## AlLaLiO$_{6}$Sb (space group P312, trigonal)
DD-r2SCANH with spin-orbit coupling results
smallest vertical gap relative to the band gap E$_{g}$, both from DD-r2SCANH: 0.28 eV

## CdP$_{2}$Sr$_{2}$ (space group Cmc2$_{1}$, orthorhombic)
DD-r2SCANH with spin-orbit coupling results
smallest vertical gap relative to the band gap E$_{g}$, both from DD-r2SCANH: 0.00 eV

## molybdenum disilicide (MoSi$_{2}$) (space group P6$_{2}$22, hexagonal)
DD-r2SCANH with spin-orbit coupling results
smallest vertical gap relative to the band gap E$_{g}$, both from DD-r2SCANH: 0.14 eV

## O$_{4}$Rb$_{4}$Sn (space group P2$_{1}$2$_{1}$2$_{1}$, orthorhombic)
DD-r2SCANH with spin-orbit coupling results
smallest vertical gap relative to the band gap E$_{g}$, both from DD-r2SCANH: 0.05 eV

## B$_{2}$BeO$_{4}$ (space group Pna2$_{1}$, orthorhombic)
DD-r2SCANH results
smallest vertical gap relative to the band gap E$_{g}$, both from DD-r2SCANH: 0.11 eV

## BaNbO$_{6}$Ta (space group P3, trigonal)
DD-r2SCANH with spin-orbit coupling results
smallest vertical gap relative to the band gap E$_{g}$, both from DD-r2SCANH: 0.04 eV

## SrWO4 (space group P21/c)
DD-r2SCANH with spin-orbit coupling results
smallest vertical gap relative to the band gap E$_{g}$, both from DD-r2SCANH: 0.06 eV

## AlB$_{2}$GaO$_{6}$ (space group R$\bar{3}$, rhombohedral)
DD-r2SCANH with spin-orbit coupling results
smallest vertical gap relative to the band gap E$_{g}$, both from DD-r2SCANH: 0.00 eV

## Cl$_{6}$Cu$_{2}$Ga$_{2}$Hg$_{3}$S$_{2}$ (space group P$\bar{1}$, triclinic)
DD-r2SCANH with spin-orbit coupling results
smallest vertical gap relative to the band gap E$_{g}$, both from DD-r2SCANH: 0.00 eV

## MoS$_{4}$W (space group P$\bar{6}$m2, hexagonal)
DD-r2SCANH with spin-orbit coupling results
smallest vertical gap relative to the band gap E$_{g}$, both from DD-r2SCANH: 0.45 eV

## AlCdNaS$_{4}$Sr (space group Pc, monoclinic)
DD-r2SCANH with spin-orbit coupling results
smallest vertical gap relative to the band gap E$_{g}$, both from DD-r2SCANH: 0.09 eV

## akimotoite (magnesium metasilicate) (space group R$\bar{3}$, rhombohedral)
DD-r2SCANH results
smallest vertical gap relative to the band gap E$_{g}$, both from DD-r2SCANH: 0.10 eV

## spinel sodium molybdate
DD-r2SCANH with spin-orbit coupling results
smallest vertical gap relative to the band gap E$_{g}$, both from DD-r2SCANH: 0.01 eV

## Cs2RbGaOS2 (space group P21/c)
DD-r2SCANH with spin-orbit coupling results
smallest vertical gap relative to the band gap E$_{g}$, both from DD-r2SCANH: 0.10 eV

## KO$_{6}$VW (space group Pna2$_{1}$, orthorhombic)
DD-r2SCANH with spin-orbit coupling results
smallest vertical gap relative to the band gap E$_{g}$, both from DD-r2SCANH: 0.00 eV

## cubic Sc2O3 (space group Ia-3)
DD-r2SCANH results
smallest vertical gap relative to the band gap E$_{g}$, both from DD-r2SCANH: 0.00 eV

## O$_{4}$PoSe (space group Pmc2$_{1}$, orthorhombic)
DD-r2SCANH with spin-orbit coupling results
smallest vertical gap relative to the band gap E$_{g}$, both from DD-r2SCANH: 0.19 eV

## Al$_{2}$N$_{4}$SiZn (space group P$\bar{4}$2m, tetragonal)
DD-r2SCANH with spin-orbit coupling results
smallest vertical gap relative to the band gap E$_{g}$, both from DD-r2SCANH: 0.00 eV

## BiGaO3 (space group Pc)
DD-r2SCANH with spin-orbit coupling results
smallest vertical gap relative to the band gap E$_{g}$, both from DD-r2SCANH: 0.59 eV

## MgCN2 (space group R-3m)
DD-r2SCANH results
smallest vertical gap relative to the band gap E$_{g}$, both from DD-r2SCANH: 0.70 eV

## FeZrTe (space group F-43m)
DD-r2SCANH with spin-orbit coupling results
smallest vertical gap relative to the band gap E$_{g}$, both from DD-r2SCANH: 0.62 eV

## Ga$_{3}$InN$_{4}$ (space group Cm, monoclinic)
DD-r2SCANH with spin-orbit coupling results
smallest vertical gap relative to the band gap E$_{g}$, both from DD-r2SCANH: 0.00 eV

## AgVO3 (space group Fmmm)
DD-r2SCANH with spin-orbit coupling results
smallest vertical gap relative to the band gap E$_{g}$, both from DD-r2SCANH: 0.00 eV

## delafossite cuprous aluminate (space group R$\bar{3}$m, rhombohedral)
DD-r2SCANH with spin-orbit coupling results
smallest vertical gap relative to the band gap E$_{g}$, both from DD-r2SCANH: 0.49 eV

## tungsten(VI) oxide (WO$_{3}$) (space group P2$_{1}$2$_{1}$2$_{1}$, orthorhombic)
DD-r2SCANH with spin-orbit coupling results
smallest vertical gap relative to the band gap E$_{g}$, both from DD-r2SCANH: 0.00 eV

## sodium tetrasulfide (NaS$_{2}$) (space group I$\bar{4}$2d, tetragonal)
DD-r2SCANH results
smallest vertical gap relative to the band gap E$_{g}$, both from DD-r2SCANH: 0.10 eV

## As$_{11}$Si$_{2}$ (space group P2/m, monoclinic)
DD-r2SCANH with spin-orbit coupling results
smallest vertical gap relative to the band gap E$_{g}$, both from DD-r2SCANH: 0.00 eV

## Al$_{2}$BeSe$_{4}$ (space group Pmn2$_{1}$, orthorhombic)
DD-r2SCANH with spin-orbit coupling results
smallest vertical gap relative to the band gap E$_{g}$, both from DD-r2SCANH: 0.00 eV

## zinc-blende BP (space group F-43m)
DD-r2SCANH results
smallest vertical gap relative to the band gap E$_{g}$, both from DD-r2SCANH: 2.28 eV

## M-yttrium tantalate (space group C2/c, monoclinic)
DD-r2SCANH with spin-orbit coupling results
smallest vertical gap relative to the band gap E$_{g}$, both from DD-r2SCANH: 0.16 eV

## Hf$_{3}$O$_{8}$Zr (space group I$\bar{4}$2m, tetragonal)
DD-r2SCANH with spin-orbit coupling results
smallest vertical gap relative to the band gap E$_{g}$, both from DD-r2SCANH: 0.03 eV

## titanium dioxide (TiO$_{2}$) (space group Pbcn, orthorhombic)
DD-r2SCANH results
smallest vertical gap relative to the band gap E$_{g}$, both from DD-r2SCANH: 0.00 eV